Simulation summary

Crystal, Case, Functional, Mean bond length from Co to the ligand's ring N [Å], Mean bond length from Co to water [Å], Number of hydrogen bonds donated to the outer waters, Number of hydrogen bonds accepted from the outer waters
[Co(C3H4N2)3(H2O)3]2+ in water, "octahedral, quartet, ligand bound by 3 ring N, protonated at ring N ×3; ligand, in any protonation state: imidazole", B3LYP-D4/C-PCM with 12 explicit outer waters, 2.109, 2.203, 7, 1